elementary step HCO* + * → CO* + H* on Ru(10-15) by rev-vdW-DF2 => TS C···H distance (bond cleavage) 1.48 angstrom, imaginary frequency of the transition state (magnitude, rigid slab) 630 cm-1, transition-state net Bader charge of the adsorbate -0.83 e
CH3CHCH2* → CH3CHCH* + H* on N/Ti-terminated TiN(100) by rev-vdW-DF2 => TS C···H distance (bond cleavage) 1.54 angstrom, imaginary frequency of the transition state (magnitude, rigid slab) 1000 cm-1, transition-state net Bader charge of the adsorbate -0.16 e, ZPE correction to the forward barrier -0.15 eV
the reaction cyclo[CCHCHCHCHCH]* + O* → cyclo[CCCHCHCHCH]* + OH* on Mo(110) by rev-vdW-DF2 => TS C···H distance (bond cleavage) 1.63 angstrom, transition-state H–O distance for the bond being formed 1.25 angstrom, imaginary frequency of the transition state (magnitude, rigid slab) 1506 cm-1, transition-state net Bader charge of the adsorbate -2.14 e, ZPE correction to the forward barrier -0.14 eV
elementary step CH3CH2OH* + * → CH2CH2OH* + H* on Ni(111) by rev-vdW-DF2 => TS C···H distance (bond cleavage) 1.54 angstrom, imaginary frequency of the transition state (magnitude, rigid slab) 912 cm-1, transition-state net Bader charge of the adsorbate -0.12 e, ZPE correction to the forward barrier -0.16 eV
elementary step *CH2 → *CH + *H on the Si/Ti-terminated (131) facet of TiSi2 (C54 structure, a < b < c) by rev-vdW-DF2 => TS C···H distance (bond cleavage) 1.66 angstrom, imaginary frequency of the transition state (magnitude, rigid slab) 1079 cm-1, transition-state net Bader charge of the adsorbate -1.52 e, ZPE correction to the forward barrier -0.12 eV
the reaction C2H4* → CH2CH* + H* on Al/Ni-terminated NiAl(110) by rev-vdW-DF2 => TS C···H distance (bond cleavage) 1.80 angstrom, imaginary frequency of the transition state (magnitude, rigid slab) 706 cm-1, transition-state net Bader charge of the adsorbate -0.77 e, ZPE correction to the forward barrier -0.18 eV
surface reaction CCHCHCHCHC(ads) + O(ads) → CCHCHCCHC(ads) + OH(ads) on Rh(111) by rev-vdW-DF2 => TS C···H distance (bond cleavage) 1.39 angstrom, transition-state H–O distance for the bond being formed 1.25 angstrom, imaginary frequency of the transition state (magnitude, rigid slab) 1482 cm-1, transition-state net Bader charge of the adsorbate -1.22 e, ZPE correction to the forward barrier -0.19 eV
surface reaction CH4_ads → CH3_ads + H_ads on Ir(111) with 5.8 × 10¹⁴ cm⁻² of preadsorbed I, slab area 1.03 × 10⁻¹⁴ cm² per cell by rev-vdW-DF2 => TS C···H distance (bond cleavage) 1.53 angstrom, imaginary frequency of the transition state (magnitude, rigid slab) 807 cm-1, transition-state net Bader charge of the adsorbate 0.00 e, ZPE correction to the forward barrier -0.09 eV
the reaction CH3NCCH2* → CH2CNCH2* + H* on Si-terminated IrSi(011) (axes b < a < c) by rev-vdW-DF2 => TS C···H distance (bond cleavage) 1.83 angstrom, imaginary frequency of the transition state (magnitude, rigid slab) 327 cm-1, transition-state net Bader charge of the adsorbate -0.68 e, ZPE correction to the forward barrier -0.18 eV
splitting of chemisorbed CH3O into adsorbed HCHO and a hydrogen adatom on Al-terminated Al3Ti(110) by rev-vdW-DF2 => TS C···H distance (bond cleavage) 1.54 angstrom, imaginary frequency of the transition state (magnitude, rigid slab) 869 cm-1, transition-state net Bader charge of the adsorbate -1.87 e, ZPE correction to the forward barrier -0.19 eV
reaction NiCp2* → Ni(cyclo[CCHCHCHCH])(Cp)* + H* on Ni/Si-terminated NiSi(111) precovered with 2.6 H per nm², slab area 1.54 × 10⁻¹⁴ cm² per cell by rev-vdW-DF2 => TS C···H distance (bond cleavage) 1.55 angstrom, imaginary frequency of the transition state (magnitude, rigid slab) 852 cm-1, transition-state net Bader charge of the adsorbate -0.67 e, ZPE correction to the forward barrier -0.20 eV
surface reaction CHC(a) → C2(a) + H(a) on the Si termination of hexagonal MoSi2(10-11) by rev-vdW-DF2 (remark: the barrier may be too low, as DFT didn't follow the whole path) => TS C···H distance (bond cleavage) 1.75 angstrom, imaginary frequency of the transition state (magnitude, rigid slab) 876 cm-1, transition-state net Bader charge of the adsorbate -2.42 e, ZPE correction to the forward barrier -0.21 eV